First-principles data

We ran r2SCAN on CrIn₁₂ [Im3̄, no. 204] (remark: not the ground state) and found that its volume is 25.0 Å³ per atom.